Simulation summary

We ran r2SCAN on In2AlNP2 [No. 6] and found that its energy of mixing from In3NP2 and Al3NP2 in the Pm structure is 35.71 meV/atom.